Simulation summary

formula & space group & system & functional & remark & result \\
\hline
indium phosphide (InP) & F-43m, No. 216 & O_P at the P core of the perfect 60° dislocation, Burgers vector 1/2⟨110⟩, line along ⟨110⟩, glide plane (111), core structure: glide set, with a 5/7 ring and a single period, one defect per 16.7 Å of line & r2SCAN meta-GGA & this method missed its lab check in Si; includes the potential of a charged line, which depends on the cell & segregation energy to the dislocation with E$_{F}$ at VBM + 0.53 eV, sign chosen so that positive means attraction 1.71 eV; segregation energy to the dislocation with E$_{F}$ at VBM + 0.89 eV, sign chosen so that positive means attraction 1.69 eV \\
Si & Fd-3m & interstitial Be at the 90° Shockley partial, Burgers vector 1/6⟨112⟩, line along ⟨110⟩, glide plane (111), core structure: glide set, with the double-period reconstruction, one defect per 15.4 Å of line & dielectric-dependent r2SCAN hybrid on r2SCAN geometries & the same calculation in r2SCAN missed its lab check & dislocation binding energy with the Fermi level at the middle of the band gap, positive if attractive, defect charge +1 in the bulk and 0 at the dislocation core 0.63 eV \\
gallium arsenide (GaAs) & F-43m, No. 216 & Si_As at the Ga core of the perfect 60° dislocation, Burgers vector 1/2⟨110⟩, line along ⟨110⟩, glide plane (111), core structure: glide set, with a 5/7 ring and a single period, one defect per 16.0 Å of line & HSE06 on r2SCAN geometries & the same calculation in r2SCAN missed its lab check in Si; includes the potential of a charged line, which depends on the cell & defect–dislocation binding energy for q = -1, positive for attraction 0.40 eV \\
silicon carbide (SiC) & P6$_{3}$mc, No. 186 & C in an interstitial site at the Si core of the sessile vacancy-type Frank partial, 4H polytype, Burgers vector 1/4[0001], line along ⟨11-20⟩, fault plane (0001), lowest core structure found, one defect per 12.3 Å of line & r2SCAN meta-GGA & this method missed its lab check in Si; may include the metastable core's own relaxation & segregation energy to the dislocation with E$_{F}$ at VBM + 0.57 eV, sign chosen so that positive means attraction 5.28 eV; segregation energy to the dislocation with E$_{F}$ at VBM + 1.74 eV, sign chosen so that positive means attraction 5.83 eV \\
gallium antimonide (GaSb) & F-43m, No. 216 & hydrogen interstitial at the Ga-core 90-degree Shockley partial, Burgers vector 1/6⟨112⟩, line along ⟨110⟩, glide plane (111), core structure: glide set, with the double-period reconstruction, one defect per 17.3 Å of line & r2SCAN meta-GGA & this method missed its lab check in Si; includes the potential of a charged line, which depends on the cell & segregation energy to the dislocation with E$_{F}$ at VBM + 0.07 eV, sign chosen so that positive means attraction 1.28 eV; segregation energy to the dislocation with E$_{F}$ at VBM + 0.37 eV, sign chosen so that positive means attraction 1.15 eV \\